| Crystal | Space group | System | Functional | Result |
|---|---|---|---|---|
| tetragonal Al$_2$Be$_3$P$_4$ | No. 121 | - | r²SCAN | net magnetization 0.0 μB/atom |
| orthorhombic Y$_4$CsGe$_5$ | No. 63 | - | r²SCAN | net magnetization 0.0 μB/atom |
| tetragonal NiMgLi$_8$ | No. 99 | - | r²SCAN | crystal density 1.21 g/cm3; cohesive energy of the solid 1.89 eV atom⁻¹; electronic DOS g(E$_F$) 0.435 per eV per atom |
| orthorhombic NiK$_2$As$_2$ | No. 63 | - | r²SCAN | formation enthalpy -0.4 eV atom⁻¹ |
| AgNb2Se4 | Cm | (001) surface | r²SCAN | surface formation energy 0.4 J m⁻² |
| NiW4S8 | P63mc | - | r²SCAN | cell volume per atom 17 Å3/atom |
| monoclinic Pd$_3$NiGe$_4$ | No. 11 | - | r²SCAN | bulk elastic modulus 140 GPa |
| hexagonal Mn$_3$N | No. 182 | - | r²SCAN | cell volume per atom 12 Å3/atom |
| triclinic HfBi$_{12}$O$_{20}$ | No. 1 | - | r²SCAN | bulk elastic modulus 39 GPa |
| LaScHf2N4 | R-3m | (01-15) surface | r²SCAN | E$_{vac}$ − E$_F$ 2.4 eV |
| monoclinic metaarsenic acid | No. 15 | - | r2SCAN+D4 | crystal density 4.40 g/cm3; ΔE vs. competing phases 33 meV atom⁻¹ |
| Li5AlTe4 | Pmmn | - | optB86b-vdW | formation enthalpy -0.9 eV atom⁻¹ |